DFT results

monoclinic Ag2HgS3SiTe (Cm, monoclinic) by r²SCAN+rVV10 => density 5.84 g/cm³, E_hull (compound itself excluded from the hull) 68 meV atom⁻¹, cohesion energy 3.27 eV per atom
C40 tantalum disilicide by r²SCAN+rVV10 => density 9.16 g/cm³, E_hull (compound itself excluded from the hull) -122 meV atom⁻¹, cohesion energy 6.48 eV per atom, N(E_F) 0.31 per eV per atom; vs measured: density = 9140 kg/m³ (C40)
AgGaSeS (Cc) by r2SCAN => formation enthalpy -0.58 eV per atom
triclinic Cr2O7Ti2 (P-1, triclinic) by HSE06, on the structure from r²SCAN+U => ε_inf 5.50
LuCu6Ta7O22 (P-1) by r²SCAN+U => B_0 203 GPa
orthorhombic CuPbS3Sc (Cmcm, orthorhombic), temperature: 900, bands: hse06, carriers: electrons, doping: 19 by AMSET without the carriers' screening of phonons (r²SCAN's bands fitted to HSE06's, with spin-orbit coupling) => μ_e (AMSET, 900 K) 2 cm²/Vs, electron mobility μ_e at 900 K along the second-highest-mobility axis (AMSET) 2 cm²/Vs, POP share of the total electron scattering rate at 900 K (pure crystal) 97 %, inverse electron lifetime due to polar phonons in the impurity-free crystal at 900 K 668.3 per ps, electron drift mobility μ computed using AMSET at a carrier density of 10¹⁹ cm⁻³ and 900 K 2 cm²/Vs, electrical conductivity σ calculated with AMSET for 10¹⁹ cm⁻³ electron doping at 900 K 3 S/cm
NaAu3Hf2O6 (C2/m), (110) surface by r2SCAN => specific surface energy 0.83 J/m^2
cubic phosphorus trifluoride (P213, cubic) by r²SCAN+rVV10 => volume 17.3 Å^3/atom
hexagonal PSr (P-62m, hexagonal) by HSE06 => calculated minimum direct energy gap 1.84 eV
tetragonal K5Li2Te2 (P4/nmm, tetragonal) by r2SCAN => volume 45.1 Å^3/atom
triclinic Al2O12Si4 (P-1, triclinic) by r²SCAN+rVV10 => volume 11.9 Å^3/atom
CsAgSe (Cmcm) by r²SCAN+rVV10 => net spin moment 0.00 μ_B/atom